amorphous 2:3:1 indium-gallium-zinc oxide, O atom (bonded to 1 In and 2 Ga at 1.88 to 2.19 Å), defect-free, quenched sample 4 / HSE06 on r2SCAN geometries (remark: such values missed their lab check; a learned potential made the glass) / ¹⁷O quadrupolar coupling constant C_Q 6.35 MHz
amorphous In-Ga mixed oxide with a molar In-to-Ga ratio of 1:2, O atom (bonded to 3 Ga; 2.59 Å from the defect) at an O vacancy with one H 3.4 Å away (charge +1; as H on metal; the missing O was bonded to 1 In and 3 Ga; the metals nearest to the vacant site are Ga at 1.8 Å, Ga at 2.0 Å, Ga at 2.2 Å, In at 2.7 Å and Ga at 3.3 Å) / HSE06 on r2SCAN geometries (remark: such values missed their lab check; a learned potential made the glass; the sign means little, as η is near 1) / ¹⁷O quadrupolar coupling constant C_Q -4.49 MHz
amorphous In-Ga oxide (In:Ga = 1:5), O atom (bonded to 3 Ga at 1.83 to 1.90 Å), defect-free, quenched sample 4 / HSE06 on r2SCAN geometries (remark: such values missed their lab check; a learned potential made the glass) / ¹⁷O quadrupolar coupling constant C_Q 6.13 MHz
amorphous 1:2:1 indium-gallium-zinc oxide, O atom (bonded to 3 Ga; 2.51 Å from the defect) at an O vacancy with one H 3.3 Å away (charge -1; as H on metal; the missing O was bonded to 2 Ga and 1 Zn; the metals nearest to the vacant site are In at 1.5 Å, Ga at 1.8 Å, Zn at 2.1 Å, In at 3.2 Å and Ga at 3.3 Å) / HSE06 on r2SCAN geometries (remark: such values missed their lab check; a learned potential made the glass; metals trap two of the electrons, and in HSE06 such forms are almost never as stable as charge +1) / ¹⁷O quadrupolar coupling constant C_Q 5.94 MHz